Calculations on Cd2MgO3 (100) in Cmc2_1, #36 (5.3 Å film) with sX-LDA yield a theoretical band gap of 2.33 eV.
Calculations on Al2Ta3 (100) in P4/mbm, #127 (10.4 Å film) with MGGAC yield a vacuum work function of 4.40 eV.